First-principles data

Formula	Theory	Remark	Atomic binding energy at the strongest binding site (free-atom reference, exothermic positive) [eV]	ΔE_trap at the deepest site (relative to a pristine-sheet adatom, negative if trapped) [eV]
one C atom on free-standing graphene with a trivacancy	rev-vdW-DF2 on r2SCAN+rVV10 geometries	barely checked against measurements	11.08	-9.74